Calculated properties

| Crystal | Space group | System | Theory | Remark | Result |
|---|---|---|---|---|---|
| Sn4Ge2Se3Te3 | P2/m | -0.5% biaxial strain in the (001) plane | LDA | - | volume 26.2 Å³ per atom |
| Ru2RhAl | P4/mmm | - | PBEsol | - | lowest optical phonon at the zone centre (negative if imaginary) -80.91 cm⁻¹ |
| Lu3C2 | P-3m1 | on the lattice of Sc3C2 | r²SCAN | - | mean distance to the nearest neighbour 2.296 Å; mean distance from the Lu site to its first shell of neighbours 2.357 Å |
| In5AlP4As2 | P3m1 | +3% biaxial strain in the (11-20) plane | HSE06 | - | volume 26.7 Å³ per atom |
| Hf5TaAg2 | P-4m2 | +2.4% uniaxial strain along [001], other dimensions held | r²SCAN | - | mean distance to the nearest neighbour 2.796 Å; shortest distance from Ta to its first shell of neighbours 2.766 Å; longest distance from Ta to its first shell of neighbours 3.314 Å |
| SiBi4Se7 | P-3m1 | - | LDA | - | computed band gap 0.28 eV |
| PbCuAsS4 | C2 | - | SevenNet-0 (machine-learned potential) | doubtful: it relaxed to a cell whose proportions differ from the given one's by over 8% | highest zone-centre vibration of the computed cell 363.1 cm⁻¹; energy relative to the I-4 order with 100% unlike pairs 6.401 meV/atom |
| CoNb2O6 | P4_2/mnm | - | PBEsol | - | largest spin moment on one atom 2.500 μB |